Calculated properties

CHGNet 0.3.0 (machine-learned potential) gives A15 trimolybdenum silicide (-3% (110) biaxial strain) an E(ε) − E(0) of 25.60 meV/atom and a ⟨σ$_{∥}$⟩ (tension positive) of -9.787 GPa.